| Formula | Case | Functional | Remark | Stable charge with the Fermi level at the VBM of amorphous Si3N4 [e] | Stable charge with the Fermi level at the CBM of amorphous Si3N4 [e] |
|---|---|---|---|---|---|
| P substituting for Si near the interface of SiO$_2$ on Si$_3$N$_4$ | at a depth of 0.9 Å in amorphous SiO$_2$ from interface 2, with 1 N and 3 O nearest neighbors | HSE06 | one site in one model; shallow levels aren't counted | 1 | -1 |